When one impact of a neutral 15 eV He atom on W(100) without adsorbates (perpendicular impact on a slab at 0 K, lateral offsets of 1.18 Å from an uppermost W and 1.37 Å from W lying 1.5 Å below the top, depth positive below the highest host atom) is calculated with r2SCAN molecular dynamics (remark: one trajectory, not a mean), the distance from the projectile to its nearest atom (at 0.5 fs) is 3.48 Å, the distance from the projectile to its nearest atom (at 2.9 fs) is 2.88 Å, the distance from the projectile to its nearest atom (at 5.3 fs) is 2.30 Å, the distance from the projectile to its nearest atom (at 7.8 fs) is 1.78 Å, the distance from the projectile to its nearest atom (at 10.4 fs) is 1.40 Å and the distance from the projectile to its nearest atom (at 13.4 fs) is 1.50 Å.